Computed values

According to transition-state theory with Eckart tunneling on ωB97M-V//ωB97X-D3(BJ), the gas-phase ligand exchange Pt(acac)2 + SiH(CH3)3 → PtH(acac) + Si(CH3)3(OC(CH3)(CHC(CH3)(O))) (acac: acetylacetonate) (remark: not checked against measurements) has a log10 of the fraction of collisions leading to reaction at 100 °C (high-pressure limit) of -18.4, a log10 of the fraction of collisions leading to reaction at 200 °C (high-pressure limit) of -15.5, a log10 of the fraction of collisions leading to reaction at 300 °C (high-pressure limit) of -13.6 and a log10 of the fraction of collisions leading to reaction at 400 °C (high-pressure limit) of -12.3.

According to transition-state theory with Eckart tunneling on ωB97M-V//ωB97X-D3(BJ), the gas-phase ligand exchange GaF3 + Si(CH3)3(N(CH3)2) → Ga(N(CH3)2)F2 + SiF(CH3)3 (remark: not checked against measurements; overstated, as the saddle lies below the reactants) has a log10 of the fraction of collisions leading to reaction at 100 °C (high-pressure limit) of 0.0, a log10 of the fraction of collisions leading to reaction at 200 °C (high-pressure limit) of 0.0, a log10 of the fraction of collisions leading to reaction at 300 °C (high-pressure limit) of -0.5 and a log10 of the fraction of collisions leading to reaction at 400 °C (high-pressure limit) of -1.3.